* Ga5La3SiO14 (space group P3): r2SCANh net magnetic moment 0.00 μB per atom
* Ba5Bi3O (space group Pnma): r2SCAN+rVV10 net magnetic moment 0.00 μB per atom
* Cu2Th3Ge4 (space group C2/m): r²SCAN net magnetic moment 0.00 μB per atom
* Fe4AlSi3 (space group R3): r²SCAN net magnetic moment 0.68 μB per atom
* Sc3Co2ZnIn3 (space group P-6): r²SCAN (remark: the magnetic order is undecided) net magnetic moment 0.09 μB per atom
* YSi3 (space group I4/mmm): r²SCAN net magnetic moment 0.00 μB per atom
* Ca2RuIrO6 (space group P21/c): r²SCAN (remark: the magnetic order is undecided) net magnetic moment 0.30 μB per atom
* RbAlS3 (space group Cc): r²SCAN net magnetic moment 0.00 μB per atom
* AgDySe2 (space group P2_12_12_1): r2SCANh (remark: 4f moments left out) net magnetic moment 0.00 μB per atom
* monoclinic Sn5Cu6: r²SCAN net magnetic moment 0.00 μB per atom
* AlPt2CaSi (space group P4/nmm): r²SCAN net magnetic moment 0.00 μB per atom
* SrMo2O12As2 (space group P2_1/c): r2SCAN+rVV10 net magnetic moment 0.00 μB per atom